HSE06+D3(BJ) predicts that interstitial hydrogen near the interface between amorphous Al2O3 and monolayer MoS2 (0.1 Å into the monolayer MoS2 from interface 2, bonded to 1 O at charge +1, bonded to 1 Al at charge -1) (remark: one site in one model; one charge is only metastable; includes a wider rearrangement of the stack; not converged with the cell's size; this method missed its lab check; includes rebonding) has a frozen-geometry -1 → 0 transition level above the valence-band top of monolayer MoS2 of 0.28 eV, a relaxation energy after the vertical transition from charge -1 to 0 of 2.72 eV and a mass-weighted atomic displacement on charge capture or emission, ΔQ (0/-1) of 11.9 amu^½ Å.